At the PET-OMat-S (machine-learned potential) level, Mg2Cd3ZnS6 (space group P2/m) (-2% uniaxial strain along [001]) shows a volume of 19.7 Å³/atom. According to r2SCAN meta-GGA, NaCN (space group R3m, #160) has a volume of 15.5 Å³/atom. According to DFT (PBEsol), Hf2ZrNi4Si4 (space group Immm, #71) (+2% uniaxial deformation along [001]) has a volume of 13.9 Å³/atom. At the r2SCAN meta-GGA level, SrZrN2 (space group I-42d, #122) (at a pressure of 1.5 GPa) shows a volume of 17.5 Å³/atom.